Calculated properties

Q: What does unimolecular rate theory on PBE0-D3(BJ) give for gaseous CH3NCO (10 Pa in 100 Pa of N2) (remark: the same calculation in ωB97M-V missed its lab check on main-group rates; faster routes may be missing; the fastest channel needs a change of spin, so may be far slower)?
A: The common logarithm of the upper bound to the total one-step unimolecular thermal decomposition rate in s⁻¹ at 100 °C is -30.2, the common logarithm of the upper bound to the total one-step unimolecular thermal decomposition rate in s⁻¹ at 200 °C is -20.5, the common logarithm of the upper bound to the total one-step unimolecular thermal decomposition rate in s⁻¹ at 300 °C is -14.3, the common logarithm of the upper bound to the total one-step unimolecular thermal decomposition rate in s⁻¹ at 400 °C is -10.1 and the T at which k_uni,max = 0.01 s⁻¹ (upper bound, all one-step unimolecular decomposition channels) is 750 °C.

Task: estimate the unimolecular rate theory on r2SCAN-D4//PBE0-D3(BJ) result for gaseous BH2OC(CF3)(CHC(CF3)(O)) (p = 10 Pa, p(N2) = 100 Pa) (remark: the same calculation in ωB97M-V missed its lab check on main-group rates; faster routes may be missing).
Answer: common logarithm of the upper bound to the total one-step unimolecular thermal decomposition rate in s⁻¹ at 100 °C -8.9, common logarithm of the upper bound to the total one-step unimolecular thermal decomposition rate in s⁻¹ at 200 °C -3.6, common logarithm of the upper bound to the total one-step unimolecular thermal decomposition rate in s⁻¹ at 300 °C -0.1, common logarithm of the upper bound to the total one-step unimolecular thermal decomposition rate in s⁻¹ at 400 °C 2.3 and T at which k_uni,max = 0.01 s⁻¹ (upper bound, all one-step unimolecular decomposition channels) 240 °C

Task: estimate the unimolecular rate theory on ωB97M-V//PBE0-D3(BJ) result for gaseous SiI3N(C(CH3)(NCH(CH3)2))(CH(CH3)2) (10 Pa in 100 Pa of N2) (remark: this method missed its lab check on main-group rates; faster routes may be missing).
Answer: common logarithm of the upper bound to the total one-step unimolecular thermal decomposition rate in s⁻¹ at 100 °C -16.1, common logarithm of the upper bound to the total one-step unimolecular thermal decomposition rate in s⁻¹ at 200 °C -9.2, common logarithm of the upper bound to the total one-step unimolecular thermal decomposition rate in s⁻¹ at 300 °C -4.6, common logarithm of the upper bound to the total one-step unimolecular thermal decomposition rate in s⁻¹ at 400 °C -1.4 and T at which k_uni,max = 0.01 s⁻¹ (upper bound, all one-step unimolecular decomposition channels) 380 °C

Task: estimate the unimolecular rate theory on r2SCAN-D4//PBE0-D3(BJ) result for gaseous AlH2(hfac) (10 Pa in 100 Pa of N2, hfac: hexafluoroacetylacetonate) (remark: the same calculation in ωB97M-V missed its lab check on main-group rates).
Answer: common logarithm of the upper bound to the total one-step unimolecular thermal decomposition rate in s⁻¹ at 100 °C -20.3, common logarithm of the upper bound to the total one-step unimolecular thermal decomposition rate in s⁻¹ at 200 °C -12.6, common logarithm of the upper bound to the total one-step unimolecular thermal decomposition rate in s⁻¹ at 300 °C -7.5, common logarithm of the upper bound to the total one-step unimolecular thermal decomposition rate in s⁻¹ at 400 °C -4.0 and T at which k_uni,max = 0.01 s⁻¹ (upper bound, all one-step unimolecular decomposition channels) 470 °C

Task: estimate the unimolecular rate theory on CCSD(T)//PBE0-D3(BJ) result for gaseous cyclo[CHCHCHCHCHCHCHCH] (p = 10 Pa, p(N2) = 100 Pa) (remark: the same calculation in ωB97M-V missed its lab check on main-group rates; faster routes may be missing).
Answer: common logarithm of the upper bound to the total one-step unimolecular thermal decomposition rate in s⁻¹ at 100 °C -39.8, common logarithm of the upper bound to the total one-step unimolecular thermal decomposition rate in s⁻¹ at 200 °C -27.7, common logarithm of the upper bound to the total one-step unimolecular thermal decomposition rate in s⁻¹ at 300 °C -19.8 and common logarithm of the upper bound to the total one-step unimolecular thermal decomposition rate in s⁻¹ at 400 °C -14.2

Task: estimate the unimolecular rate theory on r2SCAN-D4//PBE0-D3(BJ) result for gaseous Co(acac)2 (10 Pa in 100 Pa of N2, acac: acetylacetonate) (remark: the same calculation in ωB97M-V missed its lab check on main-group rates).
Answer: common logarithm of the upper bound to the total one-step unimolecular thermal decomposition rate in s⁻¹ at 100 °C -20.5, common logarithm of the upper bound to the total one-step unimolecular thermal decomposition rate in s⁻¹ at 200 °C -11.6, common logarithm of the upper bound to the total one-step unimolecular thermal decomposition rate in s⁻¹ at 300 °C -6.2, common logarithm of the upper bound to the total one-step unimolecular thermal decomposition rate in s⁻¹ at 400 °C -3.0 and T at which k_uni,max = 0.01 s⁻¹ (upper bound, all one-step unimolecular decomposition channels) 435 °C

Q: What does unimolecular rate theory on ωB97M-V//PBE0-D3(BJ) give for gaseous Ni(CO)4 (10 Pa in 100 Pa of N2) (remark: this method missed its lab check on main-group rates; unsure, as CCSD(T) disagrees)?
A: The common logarithm of the upper bound to the total one-step unimolecular thermal decomposition rate in s⁻¹ at 100 °C is 2.5, the common logarithm of the upper bound to the total one-step unimolecular thermal decomposition rate in s⁻¹ at 200 °C is 4.4, the common logarithm of the upper bound to the total one-step unimolecular thermal decomposition rate in s⁻¹ at 300 °C is 5.4 and the common logarithm of the upper bound to the total one-step unimolecular thermal decomposition rate in s⁻¹ at 400 °C is 6.0.

Task: estimate the unimolecular rate theory on r2SCAN-D4//PBE0-D3(BJ) result for gaseous (CH3)3CNH2 (p = 10 Pa, p(N2) = 100 Pa) (remark: the same calculation in ωB97M-V missed its lab check on main-group rates).
Answer: common logarithm of the upper bound to the total one-step unimolecular thermal decomposition rate in s⁻¹ at 100 °C -22.7, common logarithm of the upper bound to the total one-step unimolecular thermal decomposition rate in s⁻¹ at 200 °C -13.7, common logarithm of the upper bound to the total one-step unimolecular thermal decomposition rate in s⁻¹ at 300 °C -7.9, common logarithm of the upper bound to the total one-step unimolecular thermal decomposition rate in s⁻¹ at 400 °C -3.9 and T at which k_uni,max = 0.01 s⁻¹ (upper bound, all one-step unimolecular decomposition channels) 460 °C